## Pd12CuSn3 in P4/mmm, neutral Cu-on-Pd antisite (site 2 of 5), 32-atom cell, from the pure elements
r2SCAN+SOC results
remark: doubtful: it includes the strain energy of another functional's geometry
formation energy: 0.36 eV